DFT-r2SCAN run on Sr2Ba2P2O (I4/mmm, tetragonal), ε_biax = -1% in the (001) plane finished: strain energy Es = 2.193 meV/atom, direction-averaged in-plane stress σip (positive for tension) = -1.257 GPa
DFT-r2SCAN run on wurtzite GaAs (P63mc), +6.75% shear strain between [0001] and [11-20] finished: strain energy Es = 12.38 meV/atom, stress in shear = 2.568 GPa
PET-OMAD-S (machine-learned potential) run on B2 RuV (Pm-3m, cubic), -3% (111) biaxial strain, out-of-plane dimension fixed finished: strain energy Es = 45.83 meV/atom, direction-averaged in-plane stress σip (positive for tension) = -20.10 GPa
r2SCAN+D3(BJ) run on HgO (P3221), +4.5% biaxial strain in the (11-20) plane, other dimensions held finished: strain energy Es = 16.86 meV/atom, direction-averaged in-plane stress σip (positive for tension) = 3.212 GPa
DFT-r2SCAN run on TaNO (C2/m, monoclinic), ε_biax = +1.2% in the (100) plane finished: strain energy Es = 4.449 meV/atom, direction-averaged in-plane stress σip (positive for tension) = 4.409 GPa
DFT (LDA) run on Ag2GeS2Te (Cmc21, orthorhombic), shear strain of +4.5% between the [010] and [001] directions finished: strain energy Es = 2.342 meV/atom, stress in shear = 0.695 GPa
PET-MAD-S 1.6 (machine-learned potential) run on ordered MgS0.5Se0.5 (P-4m2, tetragonal), ε_biax = +1.5% in the (100) plane finished: strain energy Es = 3.079 meV/atom, direction-averaged in-plane stress σip (positive for tension) = 1.350 GPa
PET-OMat-S (machine-learned potential) run on La3Bi6SbAs2 (C2/m), -0.5% biaxial strain in the (010) plane (remark: doubtful: it relaxed to a cell whose proportions differ from the given one's by over 8%) finished: strain energy Es = 0.502 meV/atom, direction-averaged in-plane stress σip (positive for tension) = -0.562 GPa
PET-MAD-S 1.6 (machine-learned potential) run on InKC2O6 (R-3, rhombohedral), +1.6% (0001) biaxial strain, out-of-plane dimension fixed finished: strain energy Es = 3.416 meV/atom, direction-averaged in-plane stress σip (positive for tension) = 2.508 GPa
DFT-r2SCAN run on Zn3Cd4S6Se (R3m, rhombohedral), ε_biax = -1% in the (0001) plane finished: strain energy Es = 1.575 meV/atom, direction-averaged in-plane stress σip (positive for tension) = -1.100 GPa
PET-OMat-S (machine-learned potential) run on half-Heusler FeTaSb, ε_biax = +0.8% in the (111) plane finished: strain energy Es = 1.659 meV/atom, direction-averaged in-plane stress σip (positive for tension) = 1.956 GPa
PET-OMAD-S (machine-learned potential) run on Ga2In2N3As (Pmm2, orthorhombic), ε_biax = +3.6% in the (010) plane finished: strain energy Es = 22.57 meV/atom, direction-averaged in-plane stress σip (positive for tension) = 5.886 GPa
r2SCAN+rVV10 run on SiSSe (Ima2), +1% biaxial strain in the (010) plane (remark: doubtful: it relaxed to a cell whose proportions differ from the given one's by over 8%) finished: strain energy Es = 0.878 meV/atom, direction-averaged in-plane stress σip (positive for tension) = 0.531 GPa
DFT-PBEsol run on VNbO5 (Ama2, orthorhombic), +3.6% (001) biaxial strain, out-of-plane dimension fixed finished: strain energy Es = 23.73 meV/atom, direction-averaged in-plane stress σip (positive for tension) = 5.045 GPa
SOGGA run on ceria (CeO2) (Fm-3m), +1.5% uniaxial strain along [001] finished: strain energy Es = 2.584 meV/atom, uniaxial stress (tension positive) = 4.574 GPa
PET-OMAD-S (machine-learned potential) run on tantala (Ta2O5) (Pmmn, orthorhombic), +1.6% (100) biaxial strain, out-of-plane dimension fixed (remark: doubtful) finished: strain energy Es = 10.36 meV/atom, direction-averaged in-plane stress σip (positive for tension) = 6.926 GPa
PET-MAD-S 1.6+D3(BJ) (machine-learned potential) run on Mo2W2Se7S (Cm), -1.5% uniaxial strain along [001], other dimensions held finished: strain energy Es = 2.588 meV/atom, uniaxial stress (tension positive) = -2.767 GPa
DFT (LDA) run on tin monoselenide (SnSe) (P3m1, trigonal), ε_biax = -1.2% in the (0001) plane (remark: doubtful: it relaxed to a cell whose proportions differ from the given one's by over 8%) finished: strain energy Es = 1.606 meV/atom, direction-averaged in-plane stress σip (positive for tension) = -0.766 GPa
PET-OMat-S+D3(BJ) (machine-learned potential) run on CdPbBr2I2 (C2/m, monoclinic), shear strain of +3.38% between the [010] and [001] directions finished: strain energy Es = 1.365 meV/atom, stress in shear = 0.375 GPa
vdW-DF2 run on Ga4TeS3 (P3m1), -2.25% biaxial strain in the (0001) plane finished: strain energy Es = 8.429 meV/atom, direction-averaged in-plane stress σip (positive for tension) = -2.237 GPa
PET-OMAD-S (machine-learned potential) run on delafossite silver indium oxide, +1.6% (11-20) biaxial strain, out-of-plane dimension fixed finished: strain energy Es = 7.199 meV/atom, direction-averaged in-plane stress σip (positive for tension) = 4.711 GPa
SevenNet-l3i5 (machine-learned potential) run on SnIn2Rh2 (P-3m1, trigonal), ε_biax = -3% in the (0001) plane finished: strain energy Es = 14.91 meV/atom, direction-averaged in-plane stress σip (positive for tension) = -3.890 GPa
r2SCAN+D4 run on ordered In0.25Ga0.75As (Pmm2, orthorhombic), ε_biax = +0.5% in the (010) plane finished: strain energy Es = 0.553 meV/atom, direction-averaged in-plane stress σip (positive for tension) = 0.738 GPa
r2SCAN+D3(BJ)-ATM run on Cs2RbTlCl4 (I4/mmm), -2% uniaxial strain along [001] finished: strain energy Es = 2.099 meV/atom, uniaxial stress (tension positive) = -0.920 GPa
DFT (LDA) run on ordered In0.25Al0.75Sb (Pmm2, orthorhombic), uniaxial strain ∥ [100]: +1.6%, transverse dimensions constant finished: strain energy Es = 2.214 meV/atom, uniaxial stress (tension positive) = 1.486 GPa
PET-OMAD-S (machine-learned potential) run on wolframite-type magnesium tungstate, ε_biax = +1% in the (001) plane finished: strain energy Es = 1.634 meV/atom, direction-averaged in-plane stress σip (positive for tension) = 2.343 GPa
DFT-PBEsol run on antifluorite lithium oxide, ε_biax = +0.8% in the (110) plane finished: strain energy Es = 0.609 meV/atom, direction-averaged in-plane stress σip (positive for tension) = 1.503 GPa
mBEEF run on SnYCsCl6 (P312, trigonal), ε_biax = -0.75% in the (0001) plane finished: strain energy Es = 0.493 meV/atom, direction-averaged in-plane stress σip (positive for tension) = -0.234 GPa
Stillinger-Weber (force field) run on CdZn4Se4Te (R3m), -0.8% biaxial strain in the (11-20) plane finished: strain energy Es = 1.141 meV/atom, direction-averaged in-plane stress σip (positive for tension) = -0.933 GPa
DFT-r2SCAN run on Cd3Zn2Se2Te3 (R3m), +1.5% biaxial strain in the (0001) plane, other dimensions held finished: strain energy Es = 4.543 meV/atom, direction-averaged in-plane stress σip (positive for tension) = 1.562 GPa
CHGNet 0.3.0+D3(BJ) (machine-learned potential) run on Ga3In3Sb2P4 (Cm, monoclinic), ε_biax = +0.8% in the (001) plane finished: strain energy Es = 0.327 meV/atom, direction-averaged in-plane stress σip (positive for tension) = 0.259 GPa
DFT-r2SCAN run on HgLi2SiSe2Te2 (Fmm2, orthorhombic), shear strain of +3.6% between the [010] and [100] directions finished: strain energy Es = 1.001 meV/atom, stress in shear = 0.328 GPa